Computed values

* B82-Zr$_{2}$Al(11$\bar{2}$0) surface, 9.7-Å-thick slab: EAM (force field) surface energy 1.17 J/m2
* Rb$_{3}$InS$_{3}$ [C2/m]: HSE06@PBE calculated widest gap near the Fermi level 3.425 eV, calculated gap between filled and empty levels 3.425 eV
* cubic In$_{2}$O$_{3}$, $\mathrm{v_{In}}^{×}$ (site 1 of 2), 40 atoms/cell: PBEsol mean outward shift of the defect site's first shell of neighbours 0.199 Å, largest shift of a host atom 0.211 Å
* HfMoP2 [Imm2], (010) surface, 8.6 Å film: PBEsol surface energy 2.57 J/m2
* CdMn$_{3}$Te$_{4}$ [P$\bar{3}$m1]: PET-OMat-S (machine-learned potential) (remark: not the ground state) volume 24.8 Å³/atom
* LaPd$_{2}$Ge$_{2}$ [I4/mmm], $\mathrm{Zr_{La}}$, 1 of 5 replaced: PBE density of states within about 0.4 eV of the Fermi level 0.564 states/eV per atom
* 1T-TiTe2 [P-3m1]: PBE+D3(BJ) density of states within about 0.2 eV of the Fermi level 0.474 states/eV per atom, mean Fermi velocity 4.568 10⁵ m/s
* WTe$_{2}$, $\mathrm{I_{Te}}$ in a sheet, +2% in-plane biaxial strain, 7.14% I doping: PBEsol (remark: doubtful) work function 3.57 eV
* Hf$_{2}$ZrS$_{6}$ [C2/m], sheet, 2 ML: PBE+D3(BJ) mean distance to the nearest neighbour 2.545 Å, height between the outermost atoms 8.697 Å, mean spacing of the layers 5.776 Å
* NaPd$_{3}$ [I4/mmm], $\mathrm{Pt_{Pd}}$ (site 1 of 2), 1 of 24 replaced: PBEsol (remark: doubtful) density of states within about 0.4 eV of the Fermi level 0.905 states/eV per atom
* ZrSn$_{3}$Se$_{8}$ [P$\bar{3}$m1], sheet, 2 ML: optB88-vdW ionization energy 6.39 eV
* Cd$_{2}$ZnSTe$_{2}$ [P3m1]: Stillinger-Weber (force field) volume 28.9 Å³/atom
* SnCN$_{2}$H$_{5}$I$_{2}$Br [Pm]: LDA density 3.723 g/cm³, mean distance to the nearest neighbour 1.616 Å, lattice constant a 5.757 Å, lattice constant b 6.283 Å, lattice constant c 6.140 Å, β of the conventional cell 92.46 °
* KBiPb [Imma]: LDA (remark: doubtful: it includes the strain energy of another functional's geometry) formation energy -0.30 eV/atom
* ScInGa2O6 [P-3m1], Zn substituting for Ga, 1 in 6: PBEsol lattice constant a 3.325 Å, lattice constant c 11.84 Å, mean distance from the doped site to its 5 nearest neighbours 1.981 Å, change in volume per atom 0.465 %
* PdSeS(100) surface [Pca2$_{1}$], 11.5-Å-thick slab: PBEsol work function 4.77 eV